Formula	Symmetry	System	Method	Distance between the film's outermost nuclei other than H [Å]	Shortest distance between two atoms other than H [Å]
(001) α-germanium surface	-	12.8 Å thick hydrogen-passivated film	DFT (PBEsol)	11.23	2.435
(100) ordered Si0.5Ge0.5 surface	Ama2	7.8 Å thick hydrogen-passivated film	DFT (r2SCAN)	5.942	2.346
diamond cubic Si	Fd-3m	(111) surface, 6.3 Å film, hydrogen-capped	DFT (PBEsol)	3.862	2.344